Calculated properties

1. a-InGaZnO₄ model prepared by cooling at 3 K/ps, O atom (bonded to 3 In and 1 Ga; to 2 In and 1 Ga without the defect; 3.31 Å from the defect) at an O vacancy holding one H (charge +1; as H on metal; the missing O was bonded to 1 In and 2 Ga; nearest metals Ga at 1.5 Å, Ga at 2.0 Å, In at 2.5 Å, In at 3.2 Å and Ga at 3.6 Å): HSE06 on r²SCAN geometries (remark: such values missed their lab check; a learned potential made the glass; includes a lasting rearrangement of the glass) ¹⁷O NMR quadrupolar coupling parameter C_Q -4.01 MHz